Compound, Case, Method, Remark, ¹⁷O quadrupole coupling constant (C_Q) [MHz]
a-InGaZnO4 (cooling rate 3 K/ps), "O atom (bonded to 1 Ga and 3 Zn; 3.59 Å from the defect) at interstitial H (charge -1; as H on metal; nearest metals Ga at 1.6 Å, Zn at 2.0 Å, Ga at 2.7 Å, Ga at 2.8 Å and Zn at 3.0 Å)", LAK on r2SCAN geometries, such values missed their lab check; a learned potential made the glass; usually not the lowest form at this charge, 3.11